Calculated properties

HSE06+D3(BJ) predicts that rhombohedral CaZnAsI (space group R-3m, #166) has a theoretical energy gap of 1.54 eV.

LDA gives tetragonal Pb3Sc2O6 (space group I4/mmm, #139) a theoretical minimum direct energy gap of 1.298 eV.

GFN1-xTB (tight binding) predicts that cubic ordered Ge0.875Si0.125 (space group P-43m, #215) has a B_0 of 70 GPa.

rev-vdW-DF2 predicts that trigonal Nb2VSe4Te2 (space group P3m1, #156) has a density of states N(E) averaged over approximately E_F ± 0.2 eV of 0.884 states/eV per atom, a spin polarization around the Fermi energy of 1.62 % and a largest on-site spin moment of 0.819 μ_B.

PBEsol predicts that tetragonal Cs2TlGaCl6 (space group P4/mmm, #123) has a V/N of 30.2 A^3/atom.

MACE-MPA-0 (machine-learned potential) predicts that Ti2ZnGa3 (space group Cmmm) has a V/N of 15.5 A^3/atom.

r2SCAN predicts that rhombohedral Co2Cu3 (space group R-3m, #166) has a theoretical energy gap of 0.00 eV.

r2SCAN predicts that monoclinic RuGe2 (space group C2/m, #12) has a V/N of 15.6 A^3/atom.

rev-vdW-DF2 gives Nb2O5 (space group P-1) (at 16 GPa) a conduction-band effective mass of 1.26 m_0. In experiments on Nb2O5 (α), the electron mass is 4 m_e (oxygen-deficient, n-type, Seebeck effect).

MACE-MPA-0 (machine-learned potential) gives Sr4CuO5 (space group I4/m) a lowest zone-centre optic mode frequency (negative when imaginary) of -169.4 1/cm.

r2SCAN predicts that orthorhombic ordered Ta1.5Nb0.5WRu (space group Pmm2, #25) has a V/N of 16.3 A^3/atom.

LDA gives cubic trinickel silicide (space group Fm-3m, #225) (at the lattice parameters of Mn3Si) a net magnetic moment μ of 0.00 μB/atom.